DFT results

With hybrid DFT (HSE06), we obtain for WAu9Sn2 (space group P1) (middle pair) (remark: doubtful: it includes the strain energy of another functional's geometry) an energy change ΔE on forming the pair from isolated defects of -0.237 eV.